| Compound | Space group | Case | Method | E_strained − E_unstrained [meV per atom] | Stress in shear [GPa] |
|---|---|---|---|---|---|
| Ge3Si5 | P3m1 | +3.6% shear strain between [1-100] and [11-20] | PET-OMat-S (machine-learned potential) | 4.493 | 1.893 |